Calculated properties

Calculations on N_O (5-fold site) in CrO3Yb orthochromite (1-in-24 replacement) with r2SCAN (remark: 4f levels left out; 4f moments left out) yield a cell spin magnetic moment of 23 μ_B and a largest local magnetic moment (spin contribution) of 2.815 μ_B. Calculations on B substituting for C in HgCoC4N4Se4 (space group I-4) (25% B) with PBEsol yield a cell spin magnetic moment of 4 μ_B and a largest local magnetic moment (spin contribution) of 2.416 μ_B. Calculations on Mn_Ga (site 1 of 3) in Ga7Te10 (space group No. 155) (1-in-14 replacement) with AK13 yield a cell spin magnetic moment of 4 μ_B and a largest local magnetic moment (spin contribution) of 4.331 μ_B. With WC, we obtain for Te_I in H4I2MgO2 (space group No. 12) (1-in-6 replacement) a cell spin magnetic moment of 1 μ_B and a largest local magnetic moment (spin contribution) of 0.317 μ_B. Calculations on H_O (4-fold site) in CaMoO6Sc2 (space group No. 146) (1-in-24 replacement) with r2SCAN+rVV10 yield a cell spin magnetic moment of 9 μ_B and a largest local magnetic moment (spin contribution) of 1.790 μ_B. Calculations on Rh_Al (next to 1 N) in Al6C3N2 (space group No. 166) (1-in-24 replacement) with r2SCAN+rVV10 (remark: doubtful: the moment doesn't fit the electron count, so bands are partly filled on this k-mesh) yield a cell spin magnetic moment of 3 μ_B and a largest local magnetic moment (spin contribution) of 1.321 μ_B. With BLYP, we obtain for P substituting for C (6-fold site) in CsC (space group Pnma) (1 in 16) a cell spin magnetic moment of 1.002 μ_B and a largest local magnetic moment (spin contribution) of 0.222 μ_B. Calculations on neutral v_Te (next to 2 Hf and 1 Zr) in HfSe3TeZr (space group No. 6) (simulation box of 24 atoms) with rVV10 (remark: doubtful: the moment doesn't fit the electron count, so bands are partly filled on this k-mesh) yield a cell spin magnetic moment of 0.728 μ_B and a largest local magnetic moment (spin contribution) of 0.106 μ_B.